Relaxed structures from a DFT study of an O vacancy near the interface of amorphous La2O3 on amorphous HfO2

They can include metastable forms and reference structures, such as a clean host or a free molecule. Learned potentials proposed many of the starting structures, and made any amorphous part.

A periodic cell (Hf40La36O133, charge +2), relaxed in HSE06:
209
Lattice="11 0 0 0 11 0 0 0 24.8596" pbc="T T T"
La 1.933 8.952 0.073
O 8.364 2.325 0.335
O 4.495 6.152 0.349
Hf 9.565 6.865 0.334
O 0.558 6.988 0.546
O 0.745 10.67 0.838
La 1.565 4.51 0.872
La 4.385 1.892 1.096
La 7.767 10.428 1.054
O 9.069 8.337 1.518
O 0.367 2.785 1.613
La 7.477 4.298 1.633
O 6.006 8.565 1.63
O 9.392 5.552 1.864
O 2.852 8.357 2.034
O 6.013 0.53 2.218
O 3.473 3.775 2.285
La 0.689 0.613 2.947
La 3.955 6.067 2.957
O 9.275 0.103 3.107
O 6.255 5.657 3.14
La 0.508 7.806 3.101
O 3.214 0.699 3.209
O 1.353 5.671 3.206
La 4.545 9.696 3.176
La 7.647 7.59 3.468
O 8.032 3.401 3.665
La 10.458 4.059 3.73
La 7.427 1.146 4.069
O 0.951 9.789 4.397
La 3.326 2.708 4.52
O 9.692 7.736 4.511
O 6.589 9.371 4.489
O 0.873 2.376 4.57
O 3.967 7.982 4.862
O 4.072 4.88 5.047
O 5.637 2.239 5.275
La 6.412 4.476 5.388
La 9.798 9.954 5.675
O 7.267 6.626 5.809
O 10.086 4.297 5.914
La 2.581 10.481 6.116
O 8.387 0.765 6.168
La 2.625 6.428 6.491
La 5.67 8.266 6.497
O 2.761 1.873 6.743
La 9.541 6.445 6.691
O 0.601 7.438 6.686
La 0.455 2.576 6.96
O 5.062 10.479 7.076
O 0.528 10.807 7.072
La 6.538 1.218 7.466
O 9.129 8.758 7.642
O 1.703 4.485 7.686
O 3.001 8.764 7.657
O 6.443 3.561 7.839
O 4.339 5.809 7.926
La 3.87 3.452 8.252
La 0.611 8.882 8.504
O 9.537 5.776 8.988
O 5.856 8.149 9.074
La 4.304 10.038 9.312
O 0.284 2.393 9.374
O 4.567 1.389 9.493
O 7.372 0.171 9.566
La 7.597 4.712 9.583
La 8.001 8.938 9.669
La 0.668 5 9.873
O 1.801 7.092 9.916
La 4.093 6.664 10.006
O 2.067 10.376 9.953
La 9.613 0.925 10.298
O 2.828 3.912 10.329
O 10.212 9.575 10.375
O 8.444 2.951 10.602
La 2.019 1.486 10.704
O 5.76 4.15 11.171
La 6.18 1.806 11.327
O 3.928 8.62 11.522
La 1.382 8.804 11.696
O 8.031 5.603 11.944
O 10.995 1.475 12.191
O 7.545 9.302 12.207
O 3.788 1.666 12.298
O 4.419 5.975 12.341
O 10.851 7.099 12.31
O 8.391 1.027 12.445
O 0.979 4.666 12.374
La 3.205 3.95 12.688
La 9.399 3.295 12.885
Hf 6.314 5.137 12.891
La 8.734 7.526 13.068
O 1.889 10.649 13.162
Hf 4.274 7.795 13.327
O 7.081 3.234 13.368
O 2.287 7.474 13.536
O 5.914 0.715 13.609
Hf 7.729 10.655 13.622
O 6.26 7.178 13.655
Hf 0.806 6.163 13.772
Hf 3.63 0.516 13.981
Hf 0.269 0.557 13.995
O 9.758 10.018 14.091
O 1.768 1.989 14.388
O 4.316 9.584 14.371
O 5.201 4.441 14.519
O 10.6 4.654 14.671
O 2.33 4.898 14.831
O 10.198 2.082 14.859
O 7.931 5.867 14.885
Hf 6.289 2.34 15.002
O 10.354 7.346 14.973
O 4.241 2.056 15.094
O 7.642 9.022 15.365
O 4.476 7.225 15.464
O 7.693 0.759 15.557
Hf 1.022 3.378 15.59
Hf 6.548 7.13 15.746
Hf 9.774 9.045 16.042
O 2.787 10.94 15.981
O 8.002 3.227 16.078
Hf 4.02 4.763 16.129
Hf 9.521 5.623 16.146
O 0.046 10.943 16.117
Hf 4.01 9.18 16.378
O 5.253 0.159 16.504
Hf 9.357 1.537 16.765
O 2.718 3.339 16.805
O 5.373 3.093 16.927
O 0.386 5.865 16.934
O 8.735 7.336 17.037
Hf 6.899 10.302 17.038
Hf 3.781 1.547 17.182
O 10.812 3.007 17.207
O 5.912 5.603 17.165
O 2.315 8.435 17.198
O 5.821 8.521 17.212
O 8.877 10.485 17.436
O 3.355 6.017 17.603
Hf 1.492 10.368 17.569
Hf 7.104 3.752 17.81
O 10.893 9.003 17.75
O 8.764 4.963 17.96
O 1.904 1.357 18.155
O 7.901 1.882 18.238
Hf 1.492 6.681 18.279
O 3.572 10.36 18.276
Hf 4.858 6.314 18.915
O 10.175 1.124 18.958
O 6.321 10.381 18.996
Hf 0.701 2.752 19.102
O 1.443 4.669 19.134
Hf 8.895 6.597 19.114
O 4.649 1.734 19.158
O 8.558 8.593 19.282
Hf 9.909 10.109 19.333
O 6.88 6.627 19.468
O 10.896 7.086 19.646
O 0.971 10.327 19.606
O 7.055 3.53 19.837
O 4.497 4.65 19.86
Hf 4.533 10.835 19.953
O 2.769 6.736 20.111
O 4.826 7.991 20.072
Hf 6.718 8.672 20.099
Hf 8.463 1.958 20.33
O 10.061 3.278 20.315
Hf 5.313 2.87 20.712
O 8.6 10.904 20.844
O 1.803 2.808 20.912
Hf 2.536 4.8 20.901
O 9.139 5.901 21.149
O 3.247 9.728 21.221
O 10.387 9.253 21.329
O 5.821 9.989 21.42
Hf 1.312 10.044 21.511
O 6.748 1.763 21.6
O 4.183 1.105 21.658
Hf 10.825 7.177 21.694
O 7.595 7.999 21.745
O 0.753 5.42 21.823
Hf 3.704 7.706 21.841
O 3.954 3.589 22.058
Hf 10.324 4.011 22.243
O 1.571 8.181 22.388
O 9.035 2.437 22.487
Hf 8.592 9.598 22.548
O 6.565 4.358 22.575
O 3.171 5.912 22.588
Hf 7.642 6.121 22.617
O 1.157 0.572 22.674
Hf 2.591 2.112 22.832
O 5.532 6.73 22.75
Hf 5.02 10.702 23.128
O 9.602 7.813 23.267
O 0.724 3.174 23.452
Hf 7.223 2.51 23.57
Hf 4.693 4.848 23.64
O 9.301 5.124 23.608
O 4.133 8.836 23.693
O 6.767 9.399 23.869
O 9.151 10.693 24.018
O 3.439 0.64 24.128
O 6.14 0.936 24.188
O 3.195 3.419 24.368
La 10.549 1.451 24.586
O 7.416 6.591 24.626
Hf 5.707 7.76 24.694
O 5.873 3.552 24.849

A periodic cell (Hf40La36O133, charge +2), relaxed in HSE06:
209
Lattice="11 0 0 0 11 0 0 0 24.8596" pbc="T T T"
La 1.942 9.045 0.127
O 8.351 2.127 0.323
O 4.458 6.169 0.334
Hf 9.534 7.095 0.508
O 0.503 7.281 0.773
La 1.59 4.52 0.942
La 7.664 10.577 0.924
O 0.717 10.739 0.878
La 4.428 1.96 1.087
O 0.357 2.832 1.625
La 7.532 4.325 1.581
O 8.882 8.565 1.556
O 5.912 8.573 1.651
O 9.411 5.642 1.846
O 2.863 8.445 2.084
O 6.02 0.585 2.211
O 3.512 3.82 2.277
La 0.75 0.693 2.981
La 4.045 6.109 2.96
O 6.334 5.674 3.106
O 3.264 0.806 3.159
O 1.424 5.656 3.237
La 4.538 9.763 3.204
La 0.7 7.846 3.293
O 9.458 0.168 3.465
La 7.643 7.686 3.507
O 8.073 3.406 3.623
La 10.467 4.097 3.756
La 7.473 1.153 4.089
La 3.375 2.766 4.528
O 9.715 7.812 4.504
O 6.567 9.447 4.521
O 1.107 9.885 4.466
O 0.93 2.477 4.593
O 3.983 7.957 4.85
O 4.165 4.91 5.041
O 5.689 2.258 5.28
La 6.495 4.487 5.373
La 9.86 10.051 5.671
O 7.281 6.669 5.818
O 10.049 4.337 5.923
O 8.39 0.81 6.228
La 2.635 10.552 6.2
La 2.662 6.439 6.495
La 5.66 8.277 6.528
O 0.649 7.491 6.599
La 9.56 6.518 6.687
O 2.803 1.929 6.761
La 0.475 2.631 6.97
O 5.07 10.491 7.108
O 0.571 10.876 7.133
La 6.544 1.239 7.48
O 1.715 4.523 7.686
O 3.054 8.75 7.687
O 9.177 8.778 7.664
O 6.457 3.589 7.847
O 4.365 5.83 7.94
La 3.904 3.482 8.27
La 0.639 8.894 8.492
O 9.546 5.818 8.986
O 5.884 8.15 9.087
O 0.29 2.431 9.377
La 4.345 10.037 9.359
O 4.561 1.403 9.508
O 7.368 0.17 9.584
La 7.611 4.729 9.582
La 8.033 8.937 9.669
La 0.666 5.018 9.891
O 1.799 7.103 9.913
La 4.095 6.672 10.016
O 2.095 10.374 9.952
La 9.623 0.933 10.278
O 2.835 3.934 10.331
O 10.248 9.587 10.375
O 8.447 2.95 10.597
La 2.034 1.494 10.673
O 5.762 4.156 11.159
La 6.188 1.808 11.325
O 3.933 8.618 11.535
La 1.375 8.801 11.693
O 8.033 5.582 11.951
O 0.004 1.46 12.175
O 7.551 9.282 12.198
O 3.774 1.653 12.3
O 4.414 5.967 12.347
O 10.847 7.081 12.298
O 8.397 1.013 12.441
O 0.981 4.654 12.37
La 3.204 3.94 12.688
La 9.386 3.283 12.881
Hf 6.307 5.126 12.894
La 8.728 7.505 13.064
O 1.879 10.617 13.182
Hf 4.267 7.784 13.34
O 7.06 3.213 13.35
O 2.279 7.462 13.537
O 5.911 0.696 13.597
Hf 7.726 10.639 13.612
O 6.254 7.166 13.657
Hf 0.801 6.15 13.766
Hf 0.257 0.54 13.977
Hf 3.613 0.502 13.981
O 9.754 9.996 14.089
O 1.761 1.962 14.388
O 4.309 9.575 14.382
O 5.191 4.427 14.523
O 10.593 4.633 14.655
O 10.188 2.061 14.842
O 2.325 4.88 14.829
O 7.918 5.838 14.875
Hf 6.28 2.314 14.988
O 10.343 7.325 14.96
O 4.236 2.025 15.101
O 7.632 9.001 15.362
O 7.689 0.726 15.546
O 4.469 7.213 15.467
Hf 1.018 3.361 15.58
Hf 6.545 7.108 15.749
O 7.98 3.205 16.042
Hf 9.764 9.018 16.032
O 2.786 10.925 16.004
Hf 4.006 4.749 16.137
Hf 9.515 5.601 16.132
O 0.035 10.931 16.117
Hf 4.012 9.172 16.387
O 5.252 0.14 16.529
Hf 9.363 1.496 16.738
O 2.704 3.317 16.807
O 5.346 3.079 16.92
O 0.386 5.846 16.906
O 8.711 7.302 17.02
Hf 6.899 10.272 17.043
Hf 3.786 1.532 17.207
O 10.798 2.988 17.185
O 5.894 5.591 17.186
O 2.323 8.433 17.217
O 5.815 8.496 17.212
O 8.875 10.442 17.433
O 3.334 6.008 17.604
Hf 1.486 10.358 17.577
O 10.898 8.961 17.73
Hf 7.076 3.738 17.769
O 8.75 4.93 17.934
O 1.901 1.337 18.173
O 7.877 1.841 18.177
Hf 1.461 6.682 18.267
O 3.569 10.369 18.317
O 10.191 1.079 18.92
Hf 4.813 6.32 18.939
O 6.302 10.305 19.004
Hf 0.692 2.734 19.077
O 1.422 4.66 19.119
Hf 8.869 6.529 19.123
O 4.668 1.733 19.189
O 8.539 8.534 19.254
Hf 9.904 10.039 19.323
O 6.847 6.607 19.523
O 10.845 7.039 19.62
O 0.957 10.247 19.621
O 7.044 3.52 19.776
O 4.46 4.655 19.867
Hf 4.562 10.848 19.97
O 2.743 6.745 20.101
O 4.818 8.012 20.124
Hf 6.734 8.621 20.121
Hf 8.445 1.942 20.215
O 10.013 3.278 20.241
O 8.504 10.905 20.647
Hf 5.33 2.934 20.781
O 1.714 2.792 20.915
Hf 2.468 4.805 20.898
O 9.093 5.801 21.127
O 3.264 9.78 21.3
O 10.294 9.253 21.412
Hf 1.264 10.012 21.537
O 5.974 10.043 21.484
O 6.816 1.798 21.576
O 4.218 1.138 21.685
Hf 10.778 7.153 21.698
O 0.683 5.368 21.835
O 7.757 8.054 21.806
Hf 3.68 7.721 21.871
O 3.831 3.595 22.04
Hf 10.236 3.912 22.172
O 9.163 2.151 22.391
O 6.334 4.321 22.389
O 1.533 8.16 22.389
Hf 8.211 9.904 22.416
O 3.151 5.931 22.582
O 1.161 0.542 22.698
Hf 7.647 6.083 22.651
Hf 2.529 2.134 22.84
O 5.569 6.763 22.754
Hf 4.947 10.749 23.146
O 9.644 7.062 23.327
O 0.682 3.162 23.447
Hf 7.353 2.636 23.472
O 8.726 4.453 23.451
Hf 4.649 4.837 23.612
O 4.109 8.827 23.699
O 6.671 9.477 23.905
O 9.2 10.503 23.931
O 6.153 1.016 24.076
O 3.411 0.664 24.172
O 3.187 3.433 24.38
La 10.538 1.392 24.546
O 7.42 6.601 24.669
Hf 5.682 7.747 24.719
O 5.938 3.634 24.806

A periodic cell (Hf40La36O133, charge +1, net moment 1 μB), relaxed in HSE06:
209
Lattice="11 0 0 0 11 0 0 0 24.8596" pbc="T T T"
La 1.98 9.134 0.079
O 4.464 6.184 0.321
O 8.327 2.168 0.362
Hf 9.591 7.142 0.382
O 0.544 7.344 0.734
La 1.51 4.574 0.861
La 7.629 10.581 0.902
O 0.759 10.803 0.894
La 4.419 1.966 1.076
La 7.583 4.349 1.509
O 8.929 8.539 1.523
O 0.328 2.888 1.633
O 5.942 8.588 1.595
O 9.446 5.667 1.76
O 2.882 8.486 2.048
O 6.005 0.597 2.239
O 3.51 3.835 2.272
La 4.041 6.09 2.895
La 0.758 0.722 2.997
O 6.343 5.691 3.065
O 3.255 0.79 3.227
O 1.416 5.701 3.176
La 0.677 7.885 3.183
La 4.556 9.76 3.19
O 9.475 0.17 3.466
La 7.683 7.674 3.452
O 8.098 3.444 3.589
La 10.485 4.155 3.734
La 7.502 1.194 4.054
O 1.082 9.883 4.45
La 3.389 2.785 4.52
O 9.739 7.786 4.488
O 6.606 9.421 4.494
O 0.943 2.526 4.583
O 3.982 8.029 4.876
O 4.175 4.945 5.014
O 5.716 2.282 5.266
La 6.506 4.512 5.321
La 9.855 10.04 5.649
O 7.295 6.67 5.793
O 10.05 4.342 5.917
O 8.388 0.814 6.203
La 2.64 10.546 6.158
La 2.675 6.471 6.485
La 5.7 8.301 6.491
O 2.812 1.935 6.744
La 9.565 6.516 6.687
O 0.648 7.478 6.654
La 0.483 2.642 6.954
O 5.079 10.504 7.089
O 0.571 10.879 7.106
La 6.551 1.255 7.456
O 1.72 4.526 7.678
O 3.039 8.776 7.686
O 9.157 8.781 7.657
O 6.452 3.594 7.855
O 4.35 5.834 7.942
La 3.902 3.487 8.267
La 0.639 8.919 8.492
O 9.548 5.804 8.985
O 5.883 8.158 9.082
La 4.339 10.042 9.335
O 0.298 2.431 9.374
O 4.549 1.403 9.513
O 7.37 0.181 9.575
La 7.611 4.726 9.586
La 8.026 8.948 9.669
La 0.673 5.022 9.884
O 1.802 7.111 9.922
La 4.096 6.677 10.019
O 2.094 10.379 9.962
La 9.625 0.94 10.282
O 2.838 3.944 10.334
O 10.243 9.593 10.374
O 8.451 2.952 10.601
La 2.038 1.496 10.684
O 5.77 4.144 11.171
La 6.187 1.807 11.331
O 3.935 8.614 11.536
La 1.379 8.798 11.701
O 8.034 5.589 11.95
O 0.001 1.46 12.184
O 7.546 9.283 12.204
O 3.773 1.661 12.307
O 4.421 5.962 12.344
O 10.848 7.088 12.315
O 8.391 1.009 12.436
O 0.969 4.657 12.376
La 3.198 3.944 12.701
La 9.401 3.28 12.89
Hf 6.316 5.123 12.901
La 8.728 7.508 13.077
O 1.884 10.626 13.175
Hf 4.271 7.776 13.342
O 7.078 3.216 13.372
O 2.282 7.452 13.541
O 5.91 0.7 13.6
Hf 7.727 10.64 13.617
O 6.258 7.161 13.661
Hf 0.793 6.147 13.787
Hf 0.26 0.537 13.992
Hf 3.624 0.496 13.987
O 9.752 9.991 14.085
O 1.748 1.971 14.402
O 4.318 9.566 14.375
O 5.189 4.421 14.517
O 10.587 4.623 14.669
O 10.171 2.047 14.849
O 2.319 4.882 14.836
O 7.92 5.833 14.877
Hf 6.279 2.32 15.007
O 10.338 7.314 14.974
O 4.235 2.032 15.096
O 7.639 8.996 15.366
O 7.683 0.737 15.548
O 4.474 7.205 15.468
Hf 1.014 3.361 15.609
Hf 6.551 7.106 15.76
Hf 9.757 9.006 16.04
O 2.781 10.912 15.975
O 7.995 3.217 16.084
Hf 4.015 4.744 16.139
O 0.032 10.904 16.115
Hf 9.492 5.567 16.163
Hf 4.004 9.159 16.384
O 5.249 0.146 16.509
Hf 9.336 1.504 16.755
O 2.718 3.316 16.799
O 5.362 3.074 16.923
O 0.371 5.817 16.913
O 8.702 7.28 17.036
Hf 6.886 10.284 17.06
Hf 3.771 1.524 17.202
O 10.778 2.97 17.2
O 5.906 5.584 17.181
O 2.311 8.408 17.199
O 5.815 8.503 17.21
O 8.873 10.443 17.429
O 3.339 5.993 17.599
Hf 1.479 10.334 17.561
O 10.884 8.938 17.742
Hf 7.085 3.706 17.833
O 8.743 4.924 17.985
O 1.87 1.33 18.127
O 7.862 1.817 18.206
Hf 1.456 6.639 18.284
O 3.56 10.353 18.268
Hf 4.834 6.284 18.931
O 10.134 1.082 18.988
O 6.302 10.339 19.006
Hf 0.658 2.701 19.118
O 1.44 4.598 19.077
O 4.64 1.724 19.174
Hf 8.885 6.541 19.164
O 8.523 8.531 19.263
Hf 9.887 10.038 19.322
O 6.86 6.565 19.556
O 0.942 10.3 19.585
O 10.864 6.985 19.666
O 7.066 3.461 19.844
O 4.49 4.605 19.846
Hf 4.519 10.826 19.956
O 2.758 6.692 20.083
O 4.816 7.963 20.079
Hf 6.711 8.641 20.147
Hf 8.461 1.881 20.324
O 10.005 3.275 20.307
Hf 5.307 2.882 20.788
O 8.549 10.805 20.801
O 1.756 2.701 20.876
Hf 2.487 4.741 20.857
O 9.092 5.845 21.235
O 3.199 9.695 21.165
O 10.372 9.177 21.291
O 5.779 9.97 21.423
Hf 1.274 9.987 21.493
O 6.757 1.73 21.629
O 4.171 1.092 21.675
O 0.714 5.279 21.676
Hf 10.842 7.079 21.801
Hf 3.67 7.695 21.836
O 7.601 7.958 21.794
O 3.806 3.548 22.043
Hf 10.197 3.998 22.25
O 9.118 2.202 22.418
O 6.234 4.277 22.353
O 1.568 8.148 22.41
Hf 8.621 9.566 22.537
O 3.101 5.896 22.561
Hf 7.464 5.983 22.551
O 1.151 0.485 22.705
O 5.47 6.716 22.729
Hf 2.513 2.084 22.829
Hf 5.032 10.752 23.13
O 9.682 7.913 23.324
O 0.671 3.16 23.431
Hf 7.32 2.607 23.492
O 8.559 4.451 23.474
Hf 4.571 4.816 23.621
O 4.144 8.853 23.662
O 6.747 9.457 23.858
O 9.196 10.646 24.012
O 3.428 0.636 24.156
O 6.126 1.017 24.184
O 3.143 3.417 24.384
O 7.458 6.643 24.519
La 10.529 1.444 24.583
Hf 5.707 7.767 24.66
O 5.903 3.646 24.801

A periodic cell (Hf40La36O133), relaxed in HSE06:
209
Lattice="11 0 0 0 11 0 0 0 24.8596" pbc="T T T"
La 1.963 9.141 0.092
O 4.451 6.16 0.309
Hf 9.652 7.113 0.332
O 8.291 2.168 0.373
La 1.19 4.668 0.361
O 0.594 7.304 0.794
La 7.596 10.536 0.906
O 0.723 10.815 0.872
La 4.403 1.936 1.098
O 0.34 2.979 1.519
La 7.62 4.35 1.462
O 8.884 8.502 1.469
O 5.924 8.59 1.576
O 9.568 5.574 1.663
O 2.88 8.54 2.05
O 6.033 0.59 2.27
O 3.806 3.754 2.394
La 4.035 5.955 2.833
La 0.793 0.76 2.971
O 6.393 5.713 3.048
O 3.277 0.802 3.153
La 4.566 9.758 3.213
La 0.78 7.931 3.289
O 9.525 0.178 3.445
La 7.698 7.704 3.431
O 8.17 3.483 3.543
La 10.637 4.233 3.687
O 1.574 5.844 3.663
La 7.593 1.248 4.003
O 1.02 2.557 4.531
La 3.499 2.736 4.543
O 9.745 7.836 4.462
O 6.589 9.372 4.506
O 1.106 9.965 4.453
O 4.274 4.943 5.022
O 3.877 8.219 5.013
La 6.588 4.533 5.235
O 5.806 2.281 5.266
La 9.89 10.059 5.669
O 7.326 6.655 5.805
O 10.093 4.361 5.863
O 8.438 0.85 6.171
La 2.664 10.429 6.205
La 2.628 6.393 6.345
O 0.685 7.594 6.545
La 5.692 8.249 6.533
La 9.612 6.543 6.62
O 2.868 1.924 6.741
La 0.554 2.621 6.902
O 5.075 10.465 7.122
O 0.594 10.843 7.143
La 6.567 1.235 7.402
O 1.714 4.526 7.648
O 9.139 8.806 7.653
O 3.045 8.723 7.825
O 4.316 5.846 7.9
O 6.459 3.515 8.001
La 3.92 3.503 8.283
La 0.644 8.849 8.528
O 9.62 5.935 8.906
O 5.909 8.164 9.089
O 0.493 2.37 9.31
La 4.342 9.982 9.358
O 7.433 0.272 9.509
O 4.45 1.366 9.582
La 7.719 4.8 9.582
La 8.05 8.996 9.662
La 0.579 4.924 9.887
La 3.967 6.651 9.972
O 1.698 7.097 10.004
O 2.087 10.329 10.015
La 9.705 1.014 10.202
O 2.882 4.053 10.362
O 10.239 9.641 10.367
O 9.117 3.362 10.563
La 2.129 1.443 10.697
O 5.882 4.096 11.134
La 6.11 1.796 11.302
O 3.916 8.594 11.555
O 7.851 5.93 11.76
La 1.317 8.851 11.754
O 8.334 1.187 12.133
O 0.077 1.361 12.202
O 4.42 5.914 12.322
O 7.644 9.537 12.316
O 3.825 1.682 12.378
O 0.914 4.672 12.394
O 10.779 7.14 12.367
La 3.136 3.957 12.744
Hf 6.355 5.153 12.826
La 9.589 3.247 12.876
La 8.659 7.675 13.099
O 2.017 10.718 13.221
Hf 4.233 7.717 13.319
O 7.186 3.317 13.353
O 2.23 7.474 13.548
O 6.004 0.776 13.587
Hf 8.019 10.973 13.617
O 6.225 7.197 13.673
Hf 0.728 6.174 13.796
Hf 3.843 0.387 13.996
Hf 0.387 0.582 14.112
O 9.847 9.89 14.118
O 4.391 9.454 14.417
O 9.564 1.52 14.534
O 5.197 4.375 14.471
O 1.322 2.27 14.61
O 10.577 4.575 14.71
O 7.892 5.846 14.841
O 2.374 5.021 14.863
Hf 6.273 2.461 14.956
O 10.309 7.252 15.029
O 4.189 1.985 15.089
O 7.644 8.965 15.44
O 4.444 7.063 15.468
O 7.473 0.758 15.658
Hf 6.541 7.123 15.746
Hf 1.111 3.704 15.946
O 2.715 10.879 15.916
O 8.039 3.288 16.056
Hf 4.105 4.892 16.113
Hf 9.405 5.494 16.14
Hf 9.714 8.953 16.063
O 10.976 0.014 16.179
Hf 3.94 9.111 16.411
O 5.115 0.015 16.505
Hf 9.265 1.451 16.649
O 5.441 3.031 16.874
O 2.888 3.43 16.862
O 0.408 5.654 16.886
Hf 6.827 10.25 17.037
O 8.699 7.222 17.053
Hf 3.765 1.53 17.177
O 10.691 2.885 17.163
O 5.918 5.578 17.19
O 2.222 8.38 17.186
O 5.745 8.45 17.207
O 8.823 10.451 17.431
O 3.339 6.038 17.635
Hf 1.443 10.351 17.558
O 10.841 8.957 17.74
Hf 7.11 3.66 17.854
O 8.744 4.899 18.013
O 1.852 1.373 18.064
O 7.917 1.826 18.207
Hf 1.431 6.597 18.304
O 3.483 10.312 18.274
O 1.415 4.525 19.035
Hf 4.832 6.259 18.965
O 6.246 10.298 18.99
O 4.623 1.688 19.147
O 10.125 1.046 19.167
Hf 0.573 2.637 19.17
Hf 8.877 6.519 19.182
O 8.482 8.507 19.245
Hf 9.854 10.011 19.338
O 6.84 6.537 19.603
O 10.845 6.942 19.634
O 0.935 10.285 19.575
O 4.454 4.57 19.846
O 7.03 3.423 19.858
Hf 4.474 10.792 19.945
O 2.713 6.652 20.087
O 4.79 7.935 20.103
Hf 6.693 8.627 20.17
O 9.941 3.31 20.302
Hf 8.445 1.857 20.356
Hf 5.27 2.852 20.792
Hf 2.439 4.693 20.84
O 8.467 10.747 20.797
O 1.71 2.639 20.862
O 3.164 9.658 21.17
O 9.057 5.835 21.254
O 10.342 9.148 21.262
O 5.736 9.954 21.415
Hf 1.235 9.953 21.486
O 6.71 1.689 21.643
O 0.669 5.237 21.591
O 4.126 1.064 21.659
O 7.598 7.938 21.814
Hf 10.818 7.04 21.903
Hf 3.627 7.657 21.853
O 3.743 3.51 22.033
Hf 10.11 4.046 22.26
O 6.143 4.244 22.321
O 9.092 2.19 22.408
O 1.546 8.123 22.43
Hf 7.401 5.944 22.534
Hf 8.591 9.567 22.545
O 3.034 5.855 22.583
O 1.098 0.462 22.687
O 5.42 6.691 22.716
Hf 2.491 2.031 22.824
Hf 4.999 10.718 23.128
O 0.626 3.166 23.402
O 8.415 4.38 23.45
O 9.752 8.083 23.384
Hf 7.272 2.562 23.496
Hf 4.528 4.773 23.625
O 4.116 8.822 23.662
O 6.705 9.434 23.841
O 9.082 10.733 23.986
O 3.378 0.597 24.129
O 6.07 0.978 24.208
O 3.081 3.404 24.384
O 7.451 6.631 24.484
La 10.486 1.431 24.574
Hf 5.699 7.746 24.655
O 5.874 3.623 24.782
